First-principles data

r²SCAN on r²SCAN+rVV10 geometries gives a Zr atom (bonded to 3 N and 5 C, and to 2 O of the surface) of intact adsorbed ZrCp(NMe2)3 on Mo(110), with half a layer of O in threefold hollows (2×1) (coverage 0.89 per nm²) (remark: at best metastable, as a reacted form is lower) a Bader charge of Zr (ground state) of 2.33 e, a Bader charge of Zr (with the core hole, counting its charge) of 2.06 e and an adsorbate's gain of Bader electrons with the core hole (which overstates the charge transfer) of 0.96.
PBE0-D3(BJ) gives the gas-phase reaction SnF2(OH)2 → SnF(OH)2 + F a bond dissociation enthalpy at 298 K of 445.5 kJ/mol and a reaction entropy at 298 K and 1 bar of 139 J/(mol K).
r²SCAN+rVV10 gives the reaction Si-N + H2O → Si-OH + H-N of one molecule with one Si-N bond in hydrogenated silicon-rich silicon nitride (SRN, a-SiN:H, H atomic fraction 13%) represented by Si52N56H16 (at one 1.78 Å bond picked for a low transition state, with the attacked Si bonded to 3 N and 1 Si, and the leaving N to 3 Si at angles of 103° and 113° to the bond, with the molecule beside it, before it reacts) (remark: the glass is a bond-switching model) a Bader charge of the attacked Si of 2.78 e, a Bader charge of the leaving N of -2.28 e, a Bader charge of the molecule's O of -1.31 e and a Bader charge of the transferred H of 0.64 e.
ωB97M(2)//PBE0-D3(BJ) gives the gas-phase reaction BiMe2F → BiMe2 + F (remark: not checked against measurements) a bond dissociation enthalpy at 298 K of 420.4 kJ/mol.
PBEsol on HSE06 geometries gives interstitial Fe in monoclinic HfO2 (P21/c) (charge +3, spin 3/2, about Ci symmetry, nucleus: Fe with 4 O at 1.81 to 1.85 Å and 2 Hf at 2.58 to 2.59 Å, part of the defect and with the most spin) a net spin on the atom (in its Voronoi cell) of 2.528 electrons.
ωB97X-D3(BJ) predicts that the transition state of the gas-phase reaction MoOF4 + cyclo[NHSiH2NHSiH2] → Mo(cyclo[NSiH2NHSiH2])(OH)F4 (singlet path; second reactant: a molecular model of a silazane ring of two Si; surface modeled: silicon nitride) has a magnitude of the imaginary frequency of 1117 cm-1 and a total Hirshfeld charge on the first reactant's atoms of 0.01 e.
BEEF-vdW on rescaled rev-vdW-DF2 geometries predicts that subsurface interstitial H under the Al/Ir-terminated IrAl(110) surface (2.0 H atoms/nm², most stable site up to 2.15 Å deep) (remark: the same calculation in rev-vdW-DF2 missed its lab check on pure metals) has an absorption energy (H taken from gaseous ½ H2, negative if exothermic) of 1.01 eV and an energy relative to H on the surface of 1.43 eV.
HSE06 hybrid DFT gives a Mg atom occupying a Zn lattice site in indium gallium zinc oxide (R3m, #160) (ordered structure, neutral charge state) a distance from Mg to O (the 3 nearest O) of 1.99 Å, a stretching force constant between Mg and O (the 3 nearest O) of 5.4 eV/Å², a distance from Mg to O (the 4th nearest O) of 2.00 Å, a stretching force constant between Mg and O (the 4th nearest O) of 4.4 eV/Å², a distance from Mg to O (the 5th nearest O) of 2.39 Å and a stretching force constant between Mg and O (the 5th nearest O) of -1.3 eV/Å².
r2SCAN meta-GGA predicts that Mg_Ga substitutional defect in the Ga core of a 60° full dislocation in gallium arsenide (F-43m, #216) (Burgers vector 1/2⟨110⟩, line along ⟨110⟩, glide plane (111), core structure: glide set, with a 5/7 ring and a single period, one defect per 16.0 Å of line) (remark: this method missed its lab check in Si; includes the potential of a charged line, which depends on the cell) has a binding energy to the dislocation (positive if they attract, charge -1) of 0.68 eV.
HSE06 hybrid DFT predicts that a P atom occupying an O lattice site in alpha-alumina (R-3c, #167) (net magnetization 0 μB (q = +1), 1 μB (q = 0)) (remark: a lower electronic state was found; other motions may carry the capture; such barriers missed their lab check, and real ones can be far lower) has a Marcus capture barrier (hole capture at charge 0) of 0.12 eV.
PBE0-D3(BJ) gives the gas-phase reaction CH3C(CH3)NC(CH3)O → CH3C(CH3)NH + CH2CO (remark: not checked against measurements) a reaction enthalpy at 298 K of 131.2 kJ/mol and a reaction entropy at 298 K and 1 bar of 153 J/(mol K).
HSE06 hybrid DFT gives the complex formed by a C atom occupying a Si lattice site and a C atom occupying an O lattice site in quartz (silica) (P3221, #154) (charge +1, spin 1/2, about C1 symmetry, nucleus: Si with 4 O at 1.59 to 1.70 Å, 4.01 Å from the atom with the most spin) (remark: the isotropic part lacks core polarization) a principal ²⁹Si hyperfine value (smallest in size) of -4.43 MHz, a principal ²⁹Si hyperfine value (middle in size) of -4.45 MHz and a principal ²⁹Si hyperfine value (largest in size) of -6.88 MHz.
r²SCAN-D4//ωB97X-D3(BJ) predicts that the gas-phase dissociative electron attachment e⁻ + Zr(MeCp)2Me(OMe) → Zr(MeCp)Me(OMe)⁻ + MeCp (remark: not checked against measurements) has a thermochemical threshold energy at 0 K of 3.54 eV.
optB88-vdW//rev-vdW-DF2 predicts that the reaction Ti(CH3)Cl2* + AlH3Cl* → TiH(CH3)Cl2* + AlH2Cl* on Al-terminated γ-TiAl(110) (remark: the same calculation in rev-vdW-DF2 missed its lab check; a bond is so stretched that an adsorbate may be little more than its pieces; no saddle, as the path falls straight to the products) has an energy of the proposed path's top above the separately adsorbed reactants of 0.11 eV.
r²SCAN ΔSCF on r²SCAN+rVV10 geometries predicts that a Cl atom (bonded to Al and 2 Ni of the surface) of reacted SOCl2 (split into OS (on Al and Ni) and 2 × Cl (on Al and Ni)) on bare NiAl(110) (coverage 1.08 per nm²) (remark: not checked against measurements; other products may be lower) has a core-level Cl 2p3/2 binding-energy shift (relative to Cl bonded to S in gaseous SOCl2, after adding the adsorbate-free surface's work function) of -2.75 eV, an initial-state part of the Cl 2p3/2 shift (relative to Cl bonded to S in gaseous SOCl2, after adding the adsorbate-free surface's work function) of 0.07 eV and a final-state (screening) part of the Cl 2p3/2 shift (relative to Cl bonded to S in gaseous SOCl2, after adding the adsorbate-free surface's work function) of -2.82 eV.
LC-ωPBE-D3(BJ)/SMD//B3LYP-D4 with no outer waters gives the aqueous conversion of [Zn(C2O4)(OH)(H2O)2]⁻ (distorted trigonal bipyramidal, singlet, ligand bound by 2 carboxyl O) to [Zn(C2O4)(OH)(H2O)3]⁻ (octahedral, singlet, ligand bound by 2 carboxyl O) (balanced by liquid water; ligand, in any protonation state: oxalate) (remark: not checked against measurements) a standard Gibbs energy change at 25 °C of 17.5 kJ/mol.